amorphous gallium zinc oxide with an atomic Ga:Zn ratio of 1:1, Ga atom (neighbours O at 1.84, 1.85, 1.85 and 1.89 Å; nearest metal Zn at 3.19 Å; 4.93 Å from the defect) at an O vacancy holding one H (charge 0; as H on metal; the missing O was bonded to 1 Ga and 3 Zn; nearest metals Zn at 1.8 Å, Zn at 1.9 Å, Ga at 1.9 Å, Ga at 2.9 Å and Zn at 3.0 Å) by r²SCAN (remark: not checked against measurements; a learned potential made the glass; it may ionize in a larger cell; this method's Ga and In couplings were 30 to 70% too small in two measured radicals; the isotropic part lacks core polarization; this form is never the stable one in HSE06) → isotropic hyperfine coupling a_iso of gallium-69 192 MHz, gallium-69 principal hyperfine value of least magnitude 188 MHz, intermediate-magnitude ⁶⁹Ga A-tensor principal component 189 MHz, principal value of A(⁶⁹Ga) with the largest magnitude 199 MHz
reaction Ru(C6H6)(chd)* → Ru(chd)* + C6H6* on Ru(10-15), chd: 1,3-cyclohexadiene by rev-vdW-DF2 (remark: this method missed its lab check; an adsorbate's ring lies on the surface, and has nearly left its metal; no saddle, as the path falls straight to the products) → top of the proposed energy profile, referenced to the adsorbed reactant 0.12 eV